Q: What does transition-state theory on HSE06-D3(BJ)//r²SCAN+rVV10 give for the reaction acetone → C3H6O* (in which the surface's O-Si bond parts) on amorphous SiO2 with 4.1 OH per nm² (1.45 nm² cell, gas at 10 Pa) (remark: r2SCAN+rVV10 missed its lab check on sticking probabilities; one patch of a glass that a learned potential made; the slab has a lower form; with estimated vibrations)?
A: The Arrhenius activation energy for reaction from the adsorbed state (250 °C) is 2.18 eV, the base-10 logarithm of the unimolecular rate constant from the adsorbed state in s⁻¹ at 250 °C is -9.7, the log10 of the reverse rate constant in s⁻¹ at 250 °C is -8.6 and the log10 of the reaction probability per impingement at T = 250 °C is -16.6.